Calculations on rhombohedral Zn₃HgCdS₅ (R3m, #160) with Stillinger-Weber (force field) yield an elastic stiffness constant C44 of 25.45 GPa, a Voigt-Reuss-Hill Poisson ratio ν_VRH of 0.333, an isotropic aggregate VP of 4.971 km s⁻¹, a transverse elastic wave velocity in the polycrystal of 2.490 km s⁻¹ and a ΘD (elastic) of 297.9 K.
Calculations on cubic AuCaBaAs (F4̄3m, #216) with DFT (PBEsol) yield an elastic stiffness constant C44 of 13.65 GPa, a Voigt-Reuss-Hill Poisson ratio ν_VRH of 0.316, an isotropic aggregate VP of 3.272 km s⁻¹, a transverse elastic wave velocity in the polycrystal of 1.697 km s⁻¹ and a ΘD (elastic) of 189.2 K.